Simulation summary

compound, space group, theory, result
HfSiC2, P3m1, GGA-PBE, heat of formation -0.1 eV atom⁻¹
CaZnO2, C2/m, LDA, atomic volume 11 Å³ per atom
TaSiC2, P3m1, GGA-PBEsol, heat of formation 0.0 eV atom⁻¹
Co4HfZrSi4, C2/m, PBE+rVV10L, density of states N(E) averaged over approximately EF ± 0.2 eV 0.520 states/eV per atom